* Al3B5N8 in Pm: PBE+D3(BJ) (remark: doubtful) reciprocal of the direction-averaged inverse hole effective mass 1.150 m_e
* HfTiSiGeO8 in I-4m2: LDA reciprocal of the direction-averaged inverse hole effective mass 2.165 m_e
* Pb8S3Se5 in Pm, +1.6% biaxial strain in the (001) plane: PBEsol reciprocal of the direction-averaged inverse hole effective mass 0.134 m_e
* Na2VMo2O8 in P-1: PBE+U calculated E_CBM − E_VBM over the mesh k-points only (may exceed the true E_g, taken as 0 if below 0.1 eV) 1.42 eV
* BiCoS3 in P4mm, +2% uniaxial strain along [001], other dimensions held: LDA DOS near E_F (about ±0.2 eV) 0.744 states/eV per atom, strain energy 1.808 meV atom⁻¹, tension-positive uniaxial stress 1.907 GPa
* LuMn4Al8 in I4/mmm: SCAN DOS near E_F (about ±0.4 eV) 0.555 states/eV per atom
* MgAl2S2Se2 in R-3m, -1.6% biaxial strain in the (0001) plane: SCAN reciprocal of the direction-averaged inverse hole effective mass 0.964 m_e
* BaAl2SnO6 in R32, at 4.5 GPa: PBE a-axis lattice constant 5.364 Å, unit-cell parameter c 13.41 Å, calculated density 6.052 g/cm3, average nearest-neighbour interatomic distance 2.007 Å
* SnSi5 in P3m1, +1% biaxial strain in the (0001) plane, other dimensions held: PBE average nearest-neighbour interatomic distance 2.412 Å, minimum first-shell distance around Sn 2.541 Å, maximum distance from Sn to its first-shell neighbors 2.629 Å
* lanthanum copper oxyselenide in P4/nmm, +1% uniaxial strain along [100]: WC calculated band gap 1.4 eV [expt.: unstrained LaCuOSe (tetragonal, P4/nmm): band gap = 2.82 eV (direct)]
* HfSeTe in P3m1: PBEsol DOS near E_F (about ±0.2 eV) 0.231 states/eV per atom, average Fermi velocity 4.321 10⁵ m/s
* SnSiO4 in Cc: PBE (remark: doubtful) reciprocal of the direction-averaged inverse hole effective mass 4.591 m_e
* chromium(III) nitride in P6_3/mmc: vdW-DF-cx (remark: doubtful) calculated band gap 0.0 eV
* TiSiC2 in P6_3mc: SevenNet-l3i5+D3(BJ) (machine-learned potential) E_f -0.1 eV per atom
* Ba2TiMnO6 in P4/mmm: PET-OMat-S (machine-learned potential) (remark: not the ground state) bulk modulus B_0 136 GPa
* MgCd2ZnS4 in P3m1, +1.6% uniaxial strain along [11-20], other dimensions held: PBEsol electron effective mass 0.16 m_e
* Sr3Ti2SnO9 in P4/mmm, -0.8% uniaxial strain along [001]: MACE-MPA-0 (machine-learned potential) average volume per atom 13 A^3/atom
* BeZn3Te4 in Cm, Cm order with 42% unlike pairs: MACE-MPA-0 (machine-learned potential) average volume per atom 28 A^3/atom
* Li2Ca4AgCd in R-3m: r2SCAN calculated band gap 0.0 eV
* W2MoN3 in P-6m2, -2% biaxial strain in the (0001) plane: PET-MAD-S 1.6 (machine-learned potential) lowest ω_opt(Γ) (< 0 if imaginary) 78.77 cm-1
* SnCdHgSe3 in P3m1: r2SCAN average volume per atom 32 A^3/atom
* ScGa2N3 in Imm2: PBEsol lowest ω_opt(Γ) (< 0 if imaginary) 162.0 cm-1, mean high-frequency relative permittivity 6.417, long-wavelength refractive index n_∞ averaged over polarisation directions 2.533
* PbSnSe3, sheet, -1.2% uniaxial strain in its plane, at right angles to a shortest lattice vector: r2SCAN+rVV10 (remark: doubtful) workfunction 6.1 eV
* PbSi2N4 in Pm: PET-MAD-S 1.6 (machine-learned potential) lowest ω_opt(Γ) (< 0 if imaginary) 56.02 cm-1
* cubic double perovskite MgSr2TeO6 in Fm-3m: MACE-MPA-0 (machine-learned potential) average volume per atom 13 A^3/atom
* RuTa3O8 in Cmmm: PET-OMat-S (machine-learned potential) lowest ω_opt(Γ) (< 0 if imaginary) -60.49 cm-1
* Sr2ZrRuO6 in I4/m: vdW-DF average volume per atom 14 A^3/atom
* ScGaAl2N4 in P3m1: PET-OMat-S (machine-learned potential) lowest ω_opt(Γ) (< 0 if imaginary) 115.4 cm-1
* Li2TaNbO6 in R-3: r2SCAN+rVV10 reciprocal of the direction-averaged inverse hole effective mass 1.676 m_e
* AlBN2, 2D sheet: PBE0@PBE ionization potential (IP) 6.7 eV
* lanthanum lutetium oxide in P2_1/m, -1.2% biaxial strain in the (100) plane: PET-OMat-S+D3(BJ) (machine-learned potential) strain energy 3.102 meV atom⁻¹, ⟨σ_∥⟩ (tension positive) -2.943 GPa
* BaNi2PAs in P4mm, +0.8% uniaxial strain along [110]: PBE a-axis lattice constant 3.974 Å, unit-cell parameter c 6.175 Å, calculated density 6.139 g/cm3, average nearest-neighbour interatomic distance 2.520 Å, minimum first-shell distance around Ba 3.321 Å, maximum distance from Ba to its first-shell neighbors 3.974 Å